{"formula": "ordered AlSb0.75As0.25", "sg": "P-43m", "case": "(311) surface", "xc": "r2SCAN+rVV10", "surface energy [J/m2]": 0.92}
{"formula": "Ag2GaAlTe4", "sg": "I-4", "xc": "phonons at Γ and the response to a field (r2SCAN+rVV10)", "static permittivity, as AMSET was given it": 10.6, "polar phonon's effective energy [meV]": 25}